gas-phase reaction AlMe2Cl(C2H4) → AlMe2Cl + C2H4 / r²SCAN-D4//PBE0-D3(BJ) (remark: this method missed its lab check; a ligand is only loosely held) / enthalpy of bond dissociation at 298 K: 40.2 kJ/mol
[Ga(CH$_3$N$_5$)(OH)$_2$(H$_2$O)$_3$]⁺(aq), octahedral, singlet, ligand bound by 1 ring N, protonated at ring N; ligand, in any protonation state: 5-aminotetrazolate / ωB97M-V/SMD//B3LYP-D4 with no outer waters / energy of the highest occupied molecular orbital: -9.626 eV / LUMO eigenvalue (state may have diffuse character): 0.395 eV / continuum solvation free energy ΔG$_{solv}$: -372.3 kJ/mol / dipole moment about the center of mass: 13.12 D
gas-phase dissociation LaCl3(NCMe)⁻ → LaCl3⁻ + MeCN, NCMe: acetonitrile / ωB97M-V//ωB97X-D3(BJ) (remark: not checked against measurements) / D(0 K): 1.06 eV
gas-phase ion-pair dissociation e⁻ + COBr → CBr⁺ + O⁻ + e⁻ / ωB97M-V//ωB97X-D3(BJ) (remark: not checked against measurements) / thermochemical onset at 0 K: 14.87 eV
β-Si$_3$N$_4$(0001) surface terminated with 6.0 OH nm⁻² and 6.0 NH nm⁻², H2 adsorbed on a full inhibitor layer of (dimethylamino)trimethylsilane (bound by SiMe3(NMe2) + H* → SiC3H9* + C2H7N; 2.0 per nm²), 1.50 nm² supercell / transition-state theory on ωB97M-V//r²SCAN+rVV10 (remark: r2SCAN+rVV10 missed its lab check on layers' densities and losses; the slab has a lower form) / common logarithm of k$_{des}$ in s⁻¹ for the molecularly adsorbed species leaving intact at 150 °C: 12.3 / common logarithm of k$_{des}$ in s⁻¹ for the molecularly adsorbed species leaving intact at 250 °C: 12.1 / common logarithm of k$_{des}$ in s⁻¹ for the molecularly adsorbed species leaving intact at 350 °C: 12.0 / common logarithm of k$_{des}$ in s⁻¹ for the molecularly adsorbed species leaving intact at 450 °C: 12.0
atomic I adsorbed on Co(0001) / r²SCAN+rVV10//rev-vdW-DF2 (remark: the same calculation in rev-vdW-DF2 missed its lab check on binding energies) / harmonic-oscillator adsorption free energy at 10 Pa, 200 °C: -2.43 eV / harmonic-oscillator adsorption free energy at 10 Pa, 300 °C: -2.23 eV / harmonic-oscillator adsorption free energy at 10 Pa, 400 °C: -2.02 eV
Mg at the (11-21)[1-100] symmetric tilt grain boundary in hcp Ru, one solute atom per 0.84 nm² / r²SCAN (remark: only its sign was checked against measurements; the host has moments that may be an artifact) / Rice-Wang change in cleavage work per impurity atom (negative when embrittling), impurity at its minimum-energy site on either cleaved surface: -1.70 eV / ΔW$_{sep}$ (solute at its lowest-energy fracture-surface site): -0.33 J m⁻²
gas-phase reaction Hf(NMe2)3(NEtMe) → Hf(NMe2)3 + NEtMe / a collision-limit estimate on r²SCAN-D4//PBE0-D3(BJ) (remark: not checked against measurements) / log10 of the upper limit to the high-pressure-limit rate constant (s⁻¹) at 200 °C: -20.1 / log10 of the upper limit to the high-pressure-limit rate constant (s⁻¹) at 300 °C: -13.2 / log10 of the upper limit to the high-pressure-limit rate constant (s⁻¹) at 400 °C: -8.3
amorphous In-Ga-Zn oxide (In:Ga:Zn = 3:1:2), O atom (bonded to 1 In, 2 Ga and 1 Zn; to 1 In, 1 Ga and 1 Zn without the defect; 2.70 Å from the defect) at interstitial H (charge -1; as H on metal; nearest metals Zn at 1.7 Å, Zn at 1.7 Å, In at 3.0 Å, In at 3.2 Å and Ga at 3.3 Å) / r²SCAN (remark: such values missed their lab check; a learned potential made the glass; the structure isn't a minimum in HSE06; usually not the lowest form at this charge; includes a lasting rearrangement of the glass) / nuclear quadrupole coupling constant C_Q of ¹⁷O: -4.38 MHz / EFG tensor asymmetry: 0.54
In-Zn-O in the amorphous phase (In:Zn at. ratio 1:1), In atom (bonded to 5 O and 1 H; to 6 O without the defect; 2.33 Å from the defect) at an O vacancy holding two H (charge +2; as one H on metal and a hydroxyl; the missing O was bonded to 4 In; nearest metals In at 1.9 Å, In at 2.2 Å, In at 2.3 Å, In at 2.3 Å and Zn at 3.5 Å) / r²SCAN (remark: not checked against measurements; a learned potential made the glass; without the cell's charged background, about 0.2 eV higher per unit of positive charge; with the core hole its sign may differ) / initial-state contribution to the In 1s binding energy shift from the average over In atoms in the defect-free film: 0.46 eV / ΔE$_B$(In 1s, initial state) with respect to the same site in the defect-free cell: 0.26 eV
interstitially incorporated N$_2$ molecule in amorphous indium-gallium oxide (In:Ga molar ratio of 1:1), at a site beside a void where it rests at charge 0 as an N2 molecule, with N bonded to In at 2.60 Å, and N bonded to Ga at 2.28 Å, Fermi level at the conduction band minimum, against N2 gas / HSE06 (relaxed in HSE06) (remark: a learned potential made the glass; not checked against measurements; without dispersion; one site in one model) / E$_f$ (q = 0): 0.85 eV
V_Si near the interface of 4H-SiC with SiO$_2$ on both polar c-plane faces, 0.7 Å into the 4H-SiC from interface 1, the Si face, (0001), of 4H-SiC against SiO2, at a site bonded to 3 C + 1 O / r²SCAN (remark: one site in one model; the defect moves or rebonds away from this site; includes a wider rearrangement of the stack; the same calculation in HSE06 missed its lab check) / defect level (+2/+1) above E$_V$ of 4H-SiC: 0.62 eV / defect level (+1/0) above E$_V$ of 4H-SiC: 1.85 eV